{"compound": "L10 GaMn", "space_group": "P4/mmm", "method": "GGA-PBEsol", "remark": "not the ground state", "net moment [μB per atom]": 0.0}
{"compound": "CaLaRu2O6", "space_group": "Fm-3m", "method": "r²SCAN", "net moment [μB per atom]": 0.3}
{"compound": "CuIn2GeO6", "space_group": "P-6m2", "method": "AM05", "net moment [μB per atom]": 0.0}
{"compound": "tetragonal HfTiCoSi₂", "space_group": "I4̄m2, tetragonal", "method": "DFT-LDA", "net moment [μB per atom]": 0.0}
{"compound": "rhombohedral Ni₂H", "space_group": "R3̄m, rhombohedral", "system": "+1% uniaxial strain along [0001]", "method": "GGA-PBE", "net moment [μB per atom]": 0.1}
{"compound": "hexagonal CoZn", "space_group": "P6̄m2, hexagonal", "system": "+1.5% biaxial strain in the (0001) plane", "method": "WC", "net moment [μB per atom]": 0.6}
{"compound": "hexagonal Fe₅Ni", "space_group": "P6̄m2, hexagonal", "method": "GGA-PBEsol", "remark": "not the ground state", "net moment [μB per atom]": 0.4}
{"compound": "CsVMo2O8", "space_group": "P-3m1", "system": "at 2 GPa", "method": "GGA-PBEsol", "net moment [μB per atom]": 0.2}
{"compound": "tetragonal HfV₃N₄", "space_group": "P4/mmm, tetragonal", "system": "on the lattice of HfTi3N4", "method": "optB88-vdW", "remark": "doubtful", "net moment [μB per atom]": 0.2}
{"compound": "tetragonal ordered FeSe₀.₅Te₀.₅", "space_group": "P4/nmm, tetragonal", "method": "PBE+D3(BJ)", "net moment [μB per atom]": 0.9}
{"compound": "VSnS4", "space_group": "P2/m", "system": "-1.6% uniaxial strain along [001]", "method": "PBE+D3(BJ)", "net moment [μB per atom]": 0.1}
{"compound": "monoclinic NiCu", "space_group": "C2/m, monoclinic", "method": "PW91", "net moment [μB per atom]": 0.1}
{"compound": "MgCoAu", "space_group": "Amm2", "system": "at 5 GPa", "method": "GGA-PBEsol", "net moment [μB per atom]": 0.5}
{"compound": "B2 VFe", "method": "DFT-LDA", "net moment [μB per atom]": 0.3, "experimental value": "saturation moment per atom = 0.49 μB (CuZn type, 0 K, ordered state)"}
{"compound": "layered Li₂MnO₃", "system": "+3% biaxial strain in the (001) plane", "method": "GGA-PBEsol", "net moment [μB per atom]": 0.0}
{"compound": "B2 MnAu", "system": "+3% biaxial strain in the (111) plane, other dimensions held", "method": "WC", "net moment [μB per atom]": 0.0}
{"compound": "ilmenite TiFeO₃", "method": "vdW-DF-C09", "net moment [μB per atom]": 0.8}
{"compound": "MnFeCo", "space_group": "I4mm", "method": "GGA-PBE", "net moment [μB per atom]": 0.0}
{"compound": "SrNi2Bi2", "space_group": "P21/m", "method": "GGA-PBE", "net moment [μB per atom]": 0.0}
{"compound": "CuAl₂O₄ spinel", "system": "on the lattice of CuGa2O4", "method": "HSE", "net moment [μB per atom]": 0.1}
{"compound": "monoclinic Mn₂FeO₃", "space_group": "P2/m, monoclinic", "method": "GGA-PBE", "net moment [μB per atom]": 2.2}
{"compound": "cubic Mn₃Ga", "space_group": "Fm3̄m, cubic", "system": "spins ferromagnetic", "method": "GGA-PBEsol", "net moment [μB per atom]": 0.7, "experimental value": "Mn3Ga (cubic D0_3, Fm-3m): saturation moment per atom = 0.133 μB (film, 300 K, on V-buffered MgO, possible atomic disorder)"}
{"compound": "rhombohedral ScMnNi₄In₂", "space_group": "R3̄m, rhombohedral", "system": "-1.5% biaxial strain in the (0001) plane", "method": "GGA-PBE", "net moment [μB per atom]": 0.5}
{"compound": "orthorhombic RbGeVO₄", "space_group": "Pna2₁, orthorhombic", "method": "PBE+U", "net moment [μB per atom]": 0.3}